{"formula": "CaNiGa2", "sg": "Cmcm, orthorhombic", "case": "(110) surface, 3.7 Å slab", "xc": "HSE06 hybrid DFT", "remark": "doubtful: it includes the strain energy of another functional's geometry", "surface formation energy [J/m2]": 1.1}
{"formula": "Cu3Au-type MnNi3", "case": "(311) surface, 5.3 Å slab", "xc": "HISS", "remark": "doubtful: it includes the strain energy of another functional's geometry", "surface formation energy [J/m2]": 1.6}